Calculated properties

crystal & system & functional & remark & W 4f7/2 binding energy (referenced to the Fermi level, calibrated to one measured line) [eV] & W 4f7/2 binding energy shift relative to the substrate peak [eV] \\
\hline
clean (110) surface of tungsten & surface W atom (bonded to 10 W, and to C of the adsorbate; level with the adsorbate-free surface's top heavy atom; one of 3 alike) beside intact adsorbed CO, surface coverage 0.88 nm⁻² & PBEsol ΔSCF on r2SCAN+rVV10 geometries & its lab check passed, but had no case like this & 31.26 & -0.13 \\